Q: What does HSE06+D3 give for BiInCl6 [P312]?
A: The atomic volume is 30.5 Å³ per atom.

Task: estimate the HSE result for TiPbF6 [Fm-3m] (uniaxially strained by +3% along [001]).
Answer: calculated band gap Eg 5.58 eV